DFT results

Formula & Space group & Case & Functional & Remark & Isotropic ¹⁷⁷Hf hyperfine coupling a [MHz] & Axial ¹⁷⁷Hf hyperfine coupling b (A∥ = a + 2b) [MHz] \\
\hline
monoclinic ZrO2 & P21/c & complex of a Hf atom occupying a Zr lattice site and a N atom occupying an O lattice site, charge +2, spin 1/2, on the O site with 3 Zr at a mean 2.09 Å, about C1 symmetry, nucleus: Hf with 6 O at 2.06 to 2.25 Å and 1 N at 2.24 Å, part of the defect, 2.24 Å from the atom with the most spin & DD-PBE0 on HSE06 geometries & the isotropic part lacks core polarization & -14.8 & -0.79 \\